Relaxed structures from a DFT study of Mg at the coherent interface of Ir(111) with Ru(0001)

They can include metastable forms and reference structures, such as a clean host or a free molecule. Learned potentials proposed many of the starting structures, and made any amorphous part.

A slab (Ir72MgRu48), relaxed in r2SCAN with the first 24 atoms held:
121
Lattice="8.1561 4.7089 0 -8.1561 4.7089 0 0 0 32.53" pbc="T T F"
Ru -1.365 2.354 12.793
Ru 1.354 2.354 12.793
Ru 4.073 2.354 12.793
Ru -5.443 4.709 12.793
Ru -2.724 4.709 12.793
Ru -0.005 4.709 12.793
Ru 2.713 4.709 12.793
Ru 5.432 4.709 12.793
Ru 8.151 4.709 12.793
Ru -1.365 7.063 12.793
Ru 1.354 7.063 12.793
Ru 4.073 7.063 12.793
Ir -0.005 1.57 14.965
Ir 2.713 1.569 14.965
Ir -4.083 3.924 14.965
Ir -1.365 3.924 14.965
Ir 1.354 3.924 14.965
Ir 4.073 3.924 14.965
Ir 6.791 3.924 14.965
Ir -2.724 6.278 14.965
Ir -0.005 6.278 14.965
Ir 2.713 6.278 14.965
Ir 5.432 6.278 14.965
Ir 1.354 8.633 14.965
Ru -0.006 1.569 6.504
Ru 2.712 1.569 6.504
Ru -4.084 3.923 6.504
Ru -1.366 3.924 6.504
Ru 1.353 3.924 6.504
Ru 4.072 3.924 6.504
Ru 6.79 3.923 6.504
Ru -2.725 6.278 6.504
Ru -0.006 6.278 6.504
Ru 2.713 6.278 6.504
Ru 5.431 6.278 6.504
Ru 1.353 8.632 6.504
Ru -1.365 2.354 8.545
Ru 1.354 2.354 8.545
Ru 4.072 2.354 8.545
Ru -5.443 4.709 8.545
Ru -2.724 4.708 8.545
Ru -0.006 4.708 8.545
Ru 2.713 4.709 8.545
Ru 5.432 4.708 8.545
Ru 8.15 4.709 8.545
Ru -1.365 7.063 8.545
Ru 1.354 7.063 8.545
Ru 4.072 7.063 8.545
Ru -0.008 1.568 10.676
Ru 2.711 1.568 10.676
Ru -4.086 3.923 10.676
Ru -1.367 3.922 10.676
Ru 1.352 3.922 10.676
Ru 4.07 3.922 10.676
Ru 6.789 3.923 10.676
Ru -2.727 6.277 10.675
Ru -0.008 6.277 10.676
Ru 2.711 6.277 10.676
Ru 5.43 6.277 10.675
Ru 1.352 8.631 10.676
Ir 1.356 0.786 17.214
Ir -2.722 3.14 17.215
Ir -0.004 3.141 17.214
Ir 2.716 3.141 17.214
Ir 5.434 3.14 17.215
Ir -4.081 5.495 17.214
Ir -1.363 5.495 17.213
Ir 1.356 5.495 17.215
Ir 4.075 5.495 17.213
Ir 6.793 5.494 17.214
Ir -0.004 7.848 17.214
Ir 2.716 7.849 17.214
Ir -0.001 0.002 19.43
Ir -4.08 2.356 19.432
Ir -1.359 2.354 19.43
Ir 1.357 2.354 19.43
Ir 4.073 2.354 19.429
Ir -5.441 4.711 19.43
Ir -2.721 4.71 19.432
Ir -0.002 4.711 19.432
Ir 2.716 4.711 19.432
Ir 5.435 4.71 19.432
Ir -1.362 7.065 19.432
Ir 1.357 7.068 19.43
Ir -2.726 1.574 21.653
Ir -0.004 1.572 21.657
Ir 2.717 1.572 21.657
Ir -4.08 3.925 21.658
Ir -1.366 3.928 21.653
Ir 1.357 3.926 21.658
Ir 4.08 3.928 21.653
Ir 6.794 3.925 21.658
Ir -2.717 6.282 21.653
Ir -0.002 6.275 21.653
Ir 2.716 6.275 21.653
Ir 1.357 8.633 21.657
Ir -1.355 0.791 23.86
Ir 1.358 0.787 23.891
Ir -5.446 3.144 23.861
Ir -2.718 3.139 23.87
Ir -0.002 3.134 23.861
Ir 2.717 3.133 23.86
Ir 5.432 3.139 23.869
Ir -4.086 5.5 23.859
Ir -1.361 5.495 23.871
Ir 1.357 5.498 23.87
Ir 4.076 5.496 23.871
Ir 0.005 7.853 23.86
Ir -1.366 2.359 26.038
Ir 4.081 2.359 26.038
Ir -2.712 4.717 26.037
Ir -0.011 4.714 26.037
Ir 2.726 4.715 26.037
Ir 5.428 4.716 26.036
Ir -1.36 7.056 26.036
Ir 1.358 7.06 26.038
Ir 4.074 7.055 26.037
Ir 1.359 2.426 26.061
Ir -5.378 4.677 26.061
Ir 8.094 4.676 26.06
Mg 1.356 0.786 28.079
